| Compound | Space group | System | Functional | Remark | Result |
|---|---|---|---|---|---|
| TaWS₂Se₂ | Pm | sheet, 2 layers thick | DFT (PBEsol) | - | computed band gap 0.0 eV |
| (001) FeSi-type RuSi surface | P2₁3 | 4.7 Å thin film | DFT (PBE) | - | WF 4.6 eV |
| NiPt₃Si₄ | Pm | - | DFT-LDA | doubtful: it includes the strain energy of another functional's geometry | ΔEf -0.7 eV/atom |
| (110) BaCuInH₆ surface | F4̄3m | 8.1 Å thin film | DFT (PBEsol) | - | WF 3.8 eV |
| ScNbB₂ | Pmn2₁ | neutral missing boron atom (site 2 of 2), pure-element reservoirs, 32-atom supercell | r2SCAN meta-GGA | - | ΔEf 2.9 eV |
| (110) ZrNbCN surface | P4/mmm | 4.6 Å thin film | PET-OMat-S (machine-learned potential) | - | E_surf 1.2 J/m² |
| (001) SrPtIn₂ surface | Cmcm | 4.0 Å thin film | DFT (PBEsol) | doubtful | density of states within about 0.2 eV of the Fermi energy 1.131 states/eV per atom |
| TiCrC₂ | R3̄m | - | DFT (PBEsol) | - | unit-cell edge length a 2.929 Å; lattice parameter c 14.42 Å; crystal density 5.758 g cm⁻³; ⟨dNN⟩ 2.057 Å; smallest interatomic separation 2.038 Å |